According to r2SCAN, an O atom (bonded to 3 Ga; 2.95 Å from the defect) at an O vacancy holding one H (charge -1; as H on metal; the missing O was bonded to 1 In, 1 Ga and 1 Zn; nearest metals Zn at 2.2 Å, Ga at 2.2 Å, In at 2.5 Å, Ga at 2.8 Å and Zn at 3.1 Å) in amorphous indium gallium zinc oxide with an atomic ratio of In:Ga:Zn = 1:4:1 (remark: not checked against measurements; a learned potential made the glass; it may ionize in a larger cell; metals trap two of the electrons, and in HSE06 such forms are almost never as stable as charge +1; without the cell's charged background, about 0.2 eV higher per unit of positive charge; with the core hole its sign may differ) has an initial-state O 1s core-level shift (CLS) from the mean O binding energy in the defect-free film of 0.05 eV and an initial-state O 1s core-level binding energy shift relative to the same atom in the defect-free structure of 0.17 eV.